Calculations on Pb4SSe2Te (P4/mmm) with ωB97X yield a calculated electronic band gap of 4.23 eV.